LDA gives La2AlSi (Amm2, No. 38) (remark: doubtful: it includes the strain energy of another functional's geometry) an enthalpy of formation of -0.6 eV/atom.
HSE06 predicts that Cd2OS (I-42d) has an enthalpy of formation of -0.9 eV/atom.
PET-OMat-S (machine-learned potential) predicts that BaSr5Pd4Cd4 (C2, No. 5) has an enthalpy of formation of -0.5 eV/atom.
PBEsol gives Hf6Fe5Ni (Immm, No. 71) an enthalpy of formation of -0.3 eV/atom.
MACE-MPA-0 (machine-learned potential) gives TlSe-type InGaTe2 (I4/mcm, No. 140) an enthalpy of formation of -0.3 eV/atom.
MACE-MPA-0 (machine-learned potential) predicts that K2NiCl4 (I4/mmm, No. 139) has an enthalpy of formation of -1.5 eV/atom.
PBEsol predicts that La2Zn4Ge2CN (C2/m, No. 12) has an enthalpy of formation of -0.4 eV/atom.
PET-OMat-S (machine-learned potential) gives NiCu2Al (R3m, No. 160) an enthalpy of formation of -0.1 eV/atom.